Simulation summary

1. hydroxylated monoclinic HfO2(-111), with 2.3 terminal OH and 2.3 bridging OH per nm², Se atom (in HSe; bonded to H, and to Hf of the surface; accepting an H bond from O) of reacted H2Se (split into HSe (on Hf) and H (on O)), coverage 0.76 per nm²: r2SCAN+rVV10 (remark: other products may be lower) bond length Se-H 1.47 Å, bond length Se-Hf (to the surface) 2.79 Å, hydrogen-bond length from H to its acceptor (accepted from O) 2.10 Å, height above the adsorbate-free surface's top heavy atom 1.0 Å